## alpha-Al2O3 in R-3c, Ca on Al's site next to interstitial H, charge +2, spin 1, about C1 symmetry
HSE06 results
summed spin population Σρ(Al): -0.03 electrons
summed spin population Σρ(Ca): 0.03 electrons
summed spin population Σρ(H): 0.00 electrons
summed spin population Σρ(O): 2.00 electrons

## wurtzite AlN in P63mc, Y on Al's site next to Zr on Al's site, charge -1, spin 1, about Cs symmetry
HSE06 results
remark: sensitive to the k-mesh
summed spin population Σρ(Al): 0.30 electrons
summed spin population Σρ(N): 0.45 electrons
summed spin population Σρ(Y): 0.34 electrons
summed spin population Σρ(Zr): 0.91 electrons